Computed values

[LDA] trigonal BaLuCu₂Ge₂ (P3̄m1): formation energy = -0.6 eV per atom
[r2SCAN] tetragonal MgLaAuGe₂ (I4̄m2): formation energy = -0.7 eV per atom
[PET-MAD-S 1.6 (machine-learned potential)] tetragonal TaRu₃Ga₂ (P4/mmm): formation energy = -0.5 eV per atom
[r2SCAN] Ce3CrN (Pm-3m) (remark: doubtful): formation energy = -0.5 eV per atom
[rev-vdW-DF2] tetragonal TiGe₃ (I4/mmm) (remark: doubtful: it includes the strain energy of another functional's geometry): formation energy = 0.0 eV per atom
[HSE06] Ru2IrSi3 (P4/mmm) (remark: doubtful: it includes the strain energy of another functional's geometry): formation energy = -0.7 eV per atom
[AM05] cubic HfCu₃Se₄ (P4̄3m): formation energy = -0.5 eV per atom
[SG4] orthorhombic Ag₅Cu (Pmmm): formation energy = 0.0 eV per atom
[optB86b-vdW] NbNiAl2 (Pmmn): formation energy = -0.4 eV per atom
[r2SCAN+SOC] orthorhombic Pb₄SnTe₅ (Immm) (remark: doubtful: it includes the strain energy of another functional's geometry): formation energy = -0.4 eV per atom
[LDA] cubic Cd₂AgSn (F4̄3m): formation energy = 0.1 eV per atom
[MACE-MPA-0 (machine-learned potential)] hexagonal Pt₂Te (P6₃/mmc): formation energy = -0.2 eV per atom